Calculated properties

r2SCAN gives an O vacancy with added H near the interface of amorphous Al2O3 on β-Ga2O3(-201) (1.1 Å into the β-Ga2O3 from interface 1) (remark: one site in one model; not checked against measurements) a binding energy (positive if bound) relative to interstitial H 4.3 Å into the β-Ga2O3 (Fermi level at mid-gap of β-Ga2O3) of 0.28 eV and a binding energy (positive if bound) relative to interstitial H 4.3 Å into the β-Ga2O3 (Fermi level at the CBM of β-Ga2O3) of 0.28 eV.